According to PBEsol+DMFT at 600 K, paramagnetic, MnO(OH)·H2O (No. 4) (double counting: following, kelvin: 600) has a paramagnet's gap by DMFT of 2.2 eV, a paramagnet's largest lasting local moment along one axis by DMFT of 3.9 μB and a largest instantaneous local moment along one axis by DMFT of 3.98 μB.